Calculations on the neutral Ir$_{\mathrm{V}}$ defect in Al$_2$Ir$_2$Mn$_2$TaV in #115 (32-atom cell, from the pure elements) with optB88-vdW (remark: doubtful: it includes the strain energy of another functional's geometry) yield a formation energy of 1.69 eV. With r²SCAN, we obtain for the neutral Va$_{\mathrm{Mg}}$ defect in MgO$_4$SiZn in #26 (28-atom cell) a mean outward displacement of first-shell atoms from the defect site of 0.125 Å and a maximum host-atom displacement of 0.645 Å. With r²SCAN, we obtain for the gold copper germanide Au$_2$Cu$_8$Ge in #12 a volume of 13.6 Å^3/atom. With HSEsol, we obtain for a (110)-cut slab of intermetallic LaY$_4$Au$_5$ (about 10 Å thick, with Cu for the outermost Au) a vacuum work function of 3.10 eV.